First-principles data

| Formula | Symmetry | Method | Remark | Atomic volume [A^3/atom] |
|---|---|---|---|---|
| LaSb2 | P4/nmm, no. 129 | r²SCAN | doubtful: it relaxed to a cell whose proportions differ from the given one's by over 8% | 31.1 |
| NbPd7 | Fmmm | MACE-MPA-0 (machine-learned potential) | - | 15.6 |